Q: What does r2SCAN molecular dynamics give for a recoiling Al atom in AlN [P63mc] (wurtzite structure, bonded to 4 N, 192-atom cell at 0 K, kicked along [-0.52 1 -0.48 0.13], 41° from pointing at a bonded neighbour, on a line that passes 0.4 Å from the Al atom 3.1 Å ahead, one trajectory after a recoil of 61.6 eV)?
A: The kinetic energy of the struck atom (at 405.54 fs) is 0.40 eV and the kinetic energy of the struck atom (at 609.14 fs) is 0.01 eV.

Q: What does r2SCAN molecular dynamics give for a struck W lattice atom in tungsten disulphide (WS2) (2H, 6-fold S-coordinated PKA, 150 atoms, T = 0 K, r2SCAN+rVV10 lattice constants, PKA direction [-1 0.73 0.27 -0.02] at 55° to a bond, impact parameter 0.8 Å on the W atom 3.1 Å ahead, one run, E_PKA = 51.4 eV)?
A: The kinetic energy of the struck atom (at 96 fs) is 0.81 eV, the kinetic energy of the struck atom (at 141.28 fs) is 0.44 eV, the kinetic energy of the struck atom (at 210.53 fs) is 2.28 eV, the kinetic energy of the struck atom (at 313.32 fs) is 0.30 eV, the kinetic energy of the struck atom (at 473.98 fs) is 1.42 eV and the kinetic energy of the struck atom (at 703.78 fs) is 0.64 eV.

Task: estimate the r2SCAN molecular dynamics result for a struck O lattice atom in IGZO (InGaZnO4) (layered, Ga/Zn-ordered structure, axes b < a < c, bonded to 1 Ga and 3 In, 182-atom cell at 0 K, kicked along [-1 0.76 0.51], 20° from pointing at a bonded neighbour, on a line that passes 0.8 Å from the In atom 2.1 Å ahead, one trajectory after a recoil of 29.7 eV) (remark: may be off, as a trajectory didn't conserve energy well).
Answer: kinetic energy of the struck atom (at 312.67 fs) 0.17 eV, kinetic energy of the struck atom (at 470.16 fs) 0.10 eV and kinetic energy of the struck atom (at 702.66 fs) 0.02 eV